DFT results

GGA-PBEsol gives Y2InGaO6 (R3, no. 146) a formation energy of -2.64 eV/atom. WC predicts that ZnNiB (Pmn21) has a formation energy of 0.01 eV/atom. GGA-PBE predicts that Cd6SeS2Te3 (P31m, no. 157) has a formation energy of -0.52 eV/atom. PET-MAD-S 1.6 (machine-learned potential) predicts that Na4AsF (R-3m, no. 166) has a formation energy of -1.18 eV/atom.